Calculated properties

Cu at the Σ7 (321)[-111] symmetric tilt grain boundary in fcc Al, one solute atom per 1.19 nm²
functional: RPBE
remark: the same calculation in r2SCAN missed its lab check
E_seg,min (from a bulk Al substitutional site, negative if bound): -0.35 eV